{"formula": "RhCo3", "sg": "#221", "case": "(311) surface plane, t_film = 4.3 Å", "xc": "PBEsol+DMFT", "largest lasting moment of a d shell in the paramagnet [μB]": 1.376, "largest instantaneous moment of a d shell [μB]": 1.820, "mass enhancement of the quasiparticles": 2.918}
{"formula": "NpB2C", "sg": "#166", "case": "neutral antisite carbon on the boron sublattice (CB), 24 atoms per supercell, pure elements as reference", "xc": "PET-OMat-S (machine-learned potential)", "formation energy [eV]": 0.86}
{"formula": "Co2Ni", "sg": "I4/mmm", "xc": "PBEsol", "remark": "without LO-TO splitting", "highest zone-center phonon frequency [cm⁻¹]": 266}
{"formula": "TiNbSi", "sg": "#46", "xc": "r2SCAN", "density [g/cm³]": 5.913, "mean distance to the nearest neighbour [Å]": 2.588, "lattice constant a [Å]": 5.020, "lattice constant b [Å]": 6.153, "lattice constant c [Å]": 6.141, "mean distance from Ti to its 15 nearest neighbours [Å]": 3.001}
{"formula": "Mg2Pt9Ni", "sg": "#123", "case": "neutral platinum-site vacancy (VPt) (site 4 of 4), 48 atoms per supercell, pure elements as reference", "xc": "PBEsol", "remark": "doubtful", "formation energy [eV]": 1.81}
{"formula": "Nb5V", "sg": "#12", "xc": "PBEsol", "volume [Å³ per atom]": 16.8}
{"formula": "MoVS3Se", "sg": "#6", "case": "atomically thin sheet, thickness 1 layer", "xc": "r2SCAN+D3(BJ)-ATM", "remark": "doubtful", "work function [eV]": 6.05}
{"formula": "La3Ga2Ge4", "sg": "#12", "xc": "HISS", "calculated band gap [eV]": 0.00}
{"formula": "Fe2AlSi", "sg": "#123", "case": "substitutional copper on the iron site (CuFe), on 1 of 16 sublattice sites", "xc": "r2SCAN+rVV10", "remark": "doubtful: it includes the strain energy of another functional's geometry", "substitution energy [eV]": -0.02}
{"formula": "Hf4RhIn", "sg": "P4/mmm", "case": "(110) surface, 6.8 Å film", "xc": "PET-OMat-S (machine-learned potential)", "surface energy [J/m²]": 1.60}
{"formula": "CsAgBiCl6", "sg": "#5", "case": "(100) surface plane, t_film = 3.6 Å", "xc": "PBEsol", "remark": "doubtful: the cells may differ in a second way, such as a distortion that only some of them made, so their differences needn't come from the stated change", "work function [eV]": 5.88}
{"formula": "Mo4GaS8", "sg": "F-43m", "xc": "r2SCAN", "spin polarisation near the Fermi level [%]": -29.15, "largest spin moment on one atom [μB]": 0.191}
{"formula": "Rh5CuAl4", "sg": "P4/mmm", "case": "neutral Al-on-Cu antisite, 40-atom cell, from the pure elements", "xc": "PBEsol", "formation energy [eV]": -2.58}
{"formula": "Ag4Al3", "case": "(100) film, about 11 Å thick ({211} on the underlying cubic axes)", "xc": "PBEsol", "work function [eV]": 4.61}
{"formula": "Ni6InGa", "sg": "#123", "case": "neutral antisite gallium on the indium sublattice (GaIn), 32 atoms per supercell, pure elements as reference", "xc": "PET-OMat-S (machine-learned potential)", "formation energy [eV]": -0.81}
{"formula": "Cs5H4Br", "sg": "#12", "case": "(100) surface plane, t_film = 13.2 Å", "xc": "r2SCAN+D3(BJ)", "ionization potential [eV]": 3.17}
{"formula": "CoCu5", "sg": "#6", "xc": "PBEsol", "volume [Å³ per atom]": 11.2}
{"formula": "ZnBi2O6", "sg": "#162", "xc": "GW (G₀W₀@HSE06)", "calculated widest gap near the Fermi level [eV]": 1.317, "calculated gap between filled and empty levels [eV]": 1.317, "measured": "ZnBi2O6 (P42/mnm): band gap 1.8 eV (approximate, n-type conducting)"}
{"formula": "FrGaP", "sg": "#71", "case": "neutral antisite gallium on the phosphorus sublattice (GaP), 30 atoms per supercell, pure elements as reference", "xc": "BEEF-vdW", "remark": "doubtful: it includes the strain energy of another functional's geometry", "formation energy [eV]": 1.62}
{"formula": "B2 PdAl", "case": "substitutional molybdenum on the palladium site (MoPd), on 1 of 16 sublattice sites", "xc": "AM05", "remark": "doubtful: it includes the strain energy of another functional's geometry", "substitution energy [eV]": 1.66}
{"formula": "WMo2Se3Te3", "case": "neutral antisite selenium on the tellurium sublattice (SeTe) (next to 2 Mo and 1 W) in a sheet, 27-site supercell", "xc": "mTASK", "calculated widest gap near the Fermi level [eV]": 1.478, "calculated gap between filled and empty levels [eV]": 1.478}
{"formula": "PdPtSi", "sg": "#129", "xc": "PBEsol", "elastic constant C33 [GPa]": 374.6, "elastic constant C44 [GPa]": 39.65, "Poisson's ratio (Hill average)": 0.364, "longitudinal speed of sound in a polycrystal [km/s]": 4.781, "transverse speed of sound in a polycrystal [km/s]": 2.209, "elastic Debye temperature [K]": 302.0}
{"formula": "ferroelectric RDP (RDP)", "case": "substitutional fluorine on the oxygen site (FO) (next to 1 H and 1 P), on 1 of 16 sublattice sites", "xc": "HSE06", "calculated widest gap near the Fermi level [eV]": 6.259, "calculated gap between filled and empty levels [eV]": 0.000}
{"formula": "BaCaMgTe3", "sg": "Cmcm", "case": "neutral Te vacancy (6-fold site), 36-atom cell", "xc": "TASK", "calculated widest gap near the Fermi level [eV]": 1.919, "calculated gap between filled and empty levels [eV]": 1.919}